Computed values

w-aluminum nitride, Ir$_\text{Al}$ center, -1 charge state, S = 3/2, near-C3v symmetry / HSE06 / total aluminum spin population 0.23 electrons / total iridium spin population 1.95 electrons / total nitrogen spin population 0.82 electrons
4H-silicon carbide, nearest-neighbor Al$_\text{Si}$–Ge$_\text{Si}$ pair, 4H structure, defect charge 0, electron spin 1/2, pair of hexagonal Si lattice sites, roughly C1 symmetry / HSE06 (remark: probably depends on the cell's size) / total aluminum spin population 0.02 electrons / total carbon spin population 0.95 electrons / total germanium spin population 0.01 electrons / total silicon spin population 0.02 electrons
C-type yttrium oxide, Al$_\text{Y}$ center, charge state +2, S = 1, Y site with 6 O neighbors at 2.28 Å on average, approximate C2 symmetry / r2SCAN on HSE06 geometries / total aluminum spin population -0.01 electrons / total oxygen spin population 2.07 electrons / total yttrium spin population -0.06 electrons
α-Al2O3 in R-3c, Ga on Al's site next to a vacancy of O, charge +1, spin 1/2, about C1 symmetry / HSE06 (remark: this charge is never the stable one) / total aluminum spin population 0.31 electrons / total gallium spin population 0.32 electrons / total oxygen spin population 0.36 electrons
monoclinic zirconia, nearest-neighbor Al$_\text{Zr}$–N$_\text{O}$ pair, charge state +3, total spin 1/2, O site with CN = 3 (avg. O–Zr 2.09 Å), point group ≈ C1 / DD-PBE0 on HSE06 geometries / total aluminum spin population 0.01 electrons / total nitrogen spin population 0.55 electrons / total oxygen spin population 0.40 electrons / total zirconium spin population 0.04 electrons
ordered Hf$_{0.5}$Zr$_{0.5}$O$_{2}$ in Pc, monoclinic, nearest-neighbor Al$_\text{Zr}$–Al$_\text{Zr}$ pair, polar orthorhombic phase, alternating Hf/Zr (001) layers, charge state -1, S = 1/2, approximately C1 symmetry / HSE06 (remark: this charge is never the stable one) / total aluminum spin population -0.01 electrons / total hafnium spin population -0.01 electrons / total oxygen spin population 1.02 electrons / total zirconium spin population 0.00 electrons
h-boron nitride in P6$_{3}$/mmc, hexagonal, nearest-neighbor Al$_\text{B}$–B$_\text{N}$ pair, expt. lattice, Q = -1, spin state S = 1/2, point symmetry ≈ Cs / HSE06 / total aluminum spin population 0.12 electrons / total boron spin population 0.69 electrons / total nitrogen spin population 0.19 electrons
diamond (carbon), nearest-neighbor Al$_\text{C}$–O$_\text{C}$ pair, 0 charge state, S = 1/2, symmetry close to Cs / HSE06 / total aluminum spin population 0.01 electrons / total carbon spin population 0.90 electrons / total oxygen spin population 0.09 electrons